Calculated properties

Task: estimate the DD-r²SCAN result for F on O's site next to W on Hf's site in HfZrO4 in Pc (an ordered alloy, in its lowest form at each charge) (remark: not checked against measurements).
Answer: (0/-) acceptor level above the valence band 5.23 eV, pressure coefficient of ε(0/-1) − EV 10 meV/GPa and shift per unit pressure of the (0/-1) trap depth measured from the conduction band edge, EC − ET 3 meV/GPa

Q: What does r²SCAN with HSE06 band edges give for Bi on Zn's site in ZnInGaO4 in R3m (remark: spin-orbit coupling matters here, and is left out; an unsure finite-size correction; the host's gap may be too narrow)?
A: The (3+/2+) triple donor level above the valence band is 0.68 eV and the (3+/2+) triple donor level below the conduction band is 2.35 eV.

Q: What does r²SCAN with HSE06 band edges give for Cl_As in cubic boron arsenide in #216?
A: The (2+/+) double donor level above the valence band is 0.33 eV and the (2+/+) double donor level below the conduction band is 1.49 eV.

Task: estimate the dielectric-dependent range-separated hybrid r²SCAN result for a vacancy of S beside a vacancy of S across the layer in free-standing monolayer 2H-MoS2 (remark: such values missed their lab check).
Answer: (+/0) donor level above the valence band 0.16 eV, (+/0) donor level below the conduction band 2.60 eV, Fermi-level position of the +1/0 charge-state transition, with the vacuum level as zero -6.50 eV, (0/-) acceptor level above the valence band 2.02 eV, (0/-) acceptor level below the conduction band 0.73 eV and Fermi-level position of the 0/-1 charge-state transition, with the vacuum level as zero -4.64 eV

Q: What does dielectric-dependent range-separated hybrid r²SCAN give for the opposite-side S divacancy in free-standing 1T-phase monolayer SnS2 (remark: such values missed their lab check)?
A: The (2+/+) double donor level above the valence band is 1.16 eV, the (2+/+) double donor level below the conduction band is 2.42 eV, the Fermi-level position of the +2/+1 charge-state transition, with the vacuum level as zero is -6.86 eV, the (+/0) donor level above the valence band is 1.79 eV, the (+/0) donor level below the conduction band is 1.80 eV and the Fermi-level position of the +1/0 charge-state transition, with the vacuum level as zero is -6.24 eV.

Task: estimate the HISS result for the Sn_Si–Si_i center in silicon-I (net spin 1 μB at charge +1 and 0 μB at charge 0, in a metastable form at charge +1) (remark: one charge is never the lowest (negative U); it has rearranged away from the named sites; the pair isn't bound at some charges; this method missed its lab check).
Answer: (+/0) donor level above the valence band 0.87 eV and (+/0) donor level below the conduction band 0.55 eV

Task: estimate the G₀W₀@r²SCAN + r²SCAN relaxation energies result for As on O's site in HfSiO4 in I41/amd (remark: an unsure finite-size correction; a charge may not be stable; the host's gap may be too narrow; not converged with the cell's size; not checked against measurements).
Answer: (3+/2+) triple donor level above the valence band 3.22 eV

Task: estimate the DD-RSH-CAM result for Ru_i in wurtzite aluminum nitride (remark: a lower state may be missing; not converged with the cell's size; less sure for a partly filled d or f shell; this method missed its lab check).
Answer: (-/2-) double acceptor level above the valence band 5.66 eV and (-/2-) double acceptor level below the conduction band 0.73 eV

Task: estimate the DD-RSH-CAM + a hydrogenic model with r²SCAN's band mass result for interstitial Mg in Zn2SnO4 in P4122 (remark: a lower state may be missing; the host's gap may be too wide; this method missed its lab check).
Answer: (+/0) donor level above the valence band 4.75 eV and (+/0) donor level below the conduction band 0.03 eV

Q: What does DFT-HSE06 give for Hf interstitial within a freestanding 1T-HfS2 monolayer (remark: such values missed their lab check)?
A: The (2+/+) double donor level above the valence band is 1.38 eV, the (2+/+) double donor level below the conduction band is 0.81 eV and the Fermi-level position of the +2/+1 charge-state transition, with the vacuum level as zero is -5.68 eV.

Task: estimate the dielectric-dependent range-separated hybrid r²SCAN result for Ru_W in free-standing monolayer 2H-WSe2 (remark: a charge is only barely stable; such values missed their lab check).
Answer: (2+/+) double donor level above the valence band 0.09 eV, (2+/+) double donor level below the conduction band 2.48 eV and Fermi-level position of the +2/+1 charge-state transition, with the vacuum level as zero -5.67 eV

Q: What does DFT-HSE06 give for Ca_W in tungstenite (tungsten disulfide) in #194?
A: The (0/-) acceptor level above the valence band is 0.17 eV, the (0/-) acceptor level below the conduction band is 1.42 eV, the (-/2-) double acceptor level above the valence band is 0.83 eV and the (-/2-) double acceptor level below the conduction band is 0.76 eV.

Task: estimate the r²SCAN with HSE06 band edges result for interstitial As in HfO2 in Pca21 (remark: a lower state may be missing; not converged with the cell's size; an unsure finite-size correction; the host's gap may be too narrow).
Answer: (5+/3+) transition level above the valence band 1.76 eV and (5+/3+) transition level below the conduction band 4.33 eV

Q: What does dielectric-dependent range-separated hybrid r²SCAN give for a vacancy of P in free-standing monolayer phosphorene (remark: depends on the cell's size; a charge is only barely stable; such values missed their lab check)?
A: The (+/0) donor level above the valence band is 0.02 eV, the (+/0) donor level below the conduction band is 2.13 eV and the Fermi-level position of the +1/0 charge-state transition, with the vacuum level as zero is -5.74 eV.

Task: estimate the DD-PBE0 on r²SCAN geometries result for an added Sn atom in a-SiN:H (H content 20 at.%) (mean over cells' lowest sites) (remark: not checked against measurements; the glass is a bond-switching model; the guest binds to a flaw of the glass in some cells).
Answer: (4+/2+) transition level above the valence band 0.80 eV and (2+/0) transition level above the valence band 2.71 eV

Task: estimate the DFT-r2SCAN result for the B_Mg–B_Mg center in rocksalt magnesium oxide (in its lowest form at each charge) (remark: not checked against measurements).
Answer: (2+/0) transition level above the valence band 2.89 eV, pressure coefficient of ε(+2/0) − EV -11 meV/GPa and shift per unit pressure of the (+2/0) trap depth measured from the conduction band edge, EC − ET 72 meV/GPa

Q: What does r²SCAN+rVV10 with HSE06 band edges give for Sb_Se in orthorhombic GeAsSe in #52 (remark: this method missed its lab check)?
A: The (+/0) donor level above the valence band is 0.56 eV, the (+/0) donor level below the conduction band is 1.70 eV, the (0/-) acceptor level above the valence band is 1.35 eV and the (0/-) acceptor level below the conduction band is 0.92 eV.

Task: estimate the DFT-HSE06 result for P_O in rutile germanium dioxide in #136 (remark: an unsure finite-size correction; the host's gap may be too narrow; not checked against measurements).
Answer: (5+/3+) transition level above the valence band 2.02 eV and (5+/3+) transition level below the conduction band 1.79 eV

Task: estimate the r²SCAN with HSE06 band edges + a hydrogenic model with r²SCAN's band mass result for F on O's site in alpha-Ga2O3 in R-3c (remark: the host's gap may be too narrow; this method missed its lab check).
Answer: (+/0) donor level above the valence band 4.62 eV and (+/0) donor level below the conduction band 0.02 eV

Q: What does DFT-HSE06 give for a vacancy of Ge next to interstitial F in diamond-cubic Ge in Fd-3m (net spin 1 μB at charge 0 and 2 μB at charge -1) (remark: the spin is unsure)?
A: The (0/-) acceptor level above the valence band is 0.31 eV and the (0/-) acceptor level below the conduction band is 0.48 eV.

Task: estimate the DFT-r2SCAN result for Mg_Si in alpha-quartz silica (net spin 1 μB at charge -1 and 0 μB at charge -2) (remark: this method missed its lab check).
Answer: (-/2-) double acceptor level above the valence band 2.44 eV and (-/2-) double acceptor level below the conduction band 4.17 eV

Q: What does r²SCAN+rVV10+SOC give for a pair of adjacent Se vacancies in the same plane of a freestanding puckered SnSe monolayer (remark: one charge is never the lowest in HSE06 (negative U); such values missed their lab check)?
A: The (0/-) acceptor level above the valence band is 0.98 eV, the (0/-) acceptor level below the conduction band is 0.32 eV and the Fermi-level position of the 0/-1 charge-state transition, with the vacuum level as zero is -3.66 eV.

Task: estimate the DFT-HSE06 result for P_i in YAG (YAG) (remark: a lower state may be missing; the host's gap may be too narrow; this method missed its lab check).
Answer: (3+/+) transition level above the valence band 4.01 eV, (3+/+) transition level below the conduction band 2.28 eV, (+/-) transition level above the valence band 4.38 eV and (+/-) transition level below the conduction band 1.91 eV

Q: What does DD-RSH-CAM give for interstitial Mo in wurtzite BeO in P63mc (remark: a lower state may be missing; less sure for a partly filled d or f shell; the host's gap may be too wide; this method missed its lab check)?
A: The (0/4-) transition level above the valence band is 9.65 eV and the (0/4-) transition level below the conduction band is 2.02 eV.